Calculated properties

Compound & Symmetry & Case & Functional & Volume [Å³ per atom] \\
\hline
Sn3Ge2Pb & I-4m2 & - & mBEEF & 31.6 \\
SrYAgSe$_3$ (strontium yttrium silver selenide) & C2/m, monoclinic & - & PET-MAD-S 1.6 (machine-learned potential) & 26.4 \\
Bi1 I1 Mg1 S2 & C2/m, monoclinic & - & PET-OMat-S (machine-learned potential) & 26.4 \\
Au$_2$CuSn intermetallic & R3m, rhombohedral & (10$\bar{1}$0) plane strained biaxially by -1% & DFT-PBEsol & 18.4 \\
Zr$_2$TiAu intermetallic & P4/mmm, tetragonal & - & DFT-r2SCAN & 20.0 \\
MgAg$_2$SnS$_4$ (magnesium silver tin sulfide) & P$\bar{4}$2m, tetragonal & (001) plane strained biaxially by -2% & DFT-HSE06 & 23.7 \\
CaYS$_2$ (calcium yttrium sulfide) & R$\bar{3}$m, rhombohedral & - & OFR2 & 21.3 \\
RbLiZrF$_6$ (rubidium lithium zirconium fluoride) & P312, trigonal & - & WC & 17.5 \\